DFT results

MoP in No. 187, free-standing 0.8 nm thick (0001) film, conduction along [11-20] at 300 K, ordered array of 5.5 hydrogen adatoms per nm² on the upper face of 5 atomic layers ending in molybdenum on both sides; PBEsol on rescaled r2SCAN geometries (remark: not checked against measurements; functionals differ widely on its moments); ballistic conductance per width G/W at -0.2 eV relative to the Fermi level 7.49 G₀/nm; ballistic conductance per width G/W at -0.1 eV relative to the Fermi level 8.26 G₀/nm; ballistic conductance per width G/W at +0.1 eV relative to the Fermi level 6.12 G₀/nm; ballistic conductance per width G/W at +0.2 eV relative to the Fermi level 5.25 G₀/nm
Ru in No. 194, free-standing 0.43 nm thick (0001) film, thickness 2 ML, temperature 300 K, current direction [11-20]; RPBE on rescaled r2SCAN geometries (remark: not checked against measurements); ballistic conductance per unit width G/W 8.77 G₀/nm; area-normalized ballistic conductance 1.58 ×10¹⁵ S/m²; ratio of ballistic conductance per cross-sectional area to that of the bulk 1.10; bulk-normalized conductivity (CRTA, same τ as bulk) 0.798